Simulation summary

PBE+D3(BJ) gives willemite-II Si3N4 (remark: doubtful: it includes the strain energy of another functional's geometry) a total-energy difference E − E_P63/m of 74.08 meV per atom.